Calculated properties

According to DFT-r2SCAN, a neutral Co vacancy in Ir2CoPt (space group R3m) (36-atom cell) (remark: doubtful) has a total spin magnetic moment of the cell of 16.16 μB.